DFT results

Crystal  Space group  Case  Theory  Remark  Result
SbVSe4  #187  uniaxial [11-20] strain of -0.5%  PBE+D3(BJ)  -  lattice parameter a 3.464 Å; lattice constant c 12.87 Å; mass density 6.086 g/cc; average nearest-neighbour interatomic distance 2.651 Å; minimum distance from Sb to its nearest neighbors 2.774 Å; largest Sb–ligand distance in the first coordination shell 2.776 Å
Hf3N2O3  #63  -  PBE0@PBE  -  theoretical energy band gap 5.37 eV
Sc2GeSiO7  #8  -  revPBE  doubtful: it includes the strain energy of another functional's geometry  heat of formation -2.65 eV atom⁻¹
GeO2  #20  biaxially strained by -2% in the (001) plane  PET-MAD-S 1.6 (machine-learned potential)  -  E_strained − E_unstrained 2.843 meV/atom; average of the two in-plane principal stresses (tension taken as positive) -1.429 GPa
LaY5Al2O12  #8  under +1.12% shear between [001] and [010]  DFT (PBEsol)  -  E_strained − E_unstrained 0.292 meV/atom; tangential stress 0.627 GPa
Ti2ZrS3Se3  #156  uniaxial [1-100] strain of +3%  DFT-LDA  -  E_strained − E_unstrained 6.160 meV/atom; σ_uniaxial (tensile > 0) 3.292 GPa
Cu12Sn3Sb  #25  +1.5% (001) biaxial strain, out-of-plane dimension fixed  DFT (PBE)  -  density of states N(E) averaged over approximately E_F ± 0.4 eV 0.262 states/eV per atom; average of the two in-plane principal stresses (tension taken as positive) 3.418 GPa
Bi3AsO7  P-1  -1% biaxial strain in the (001) plane  SevenNet-l3i5 (machine-learned potential)  -  volume 14.4 A^3/atom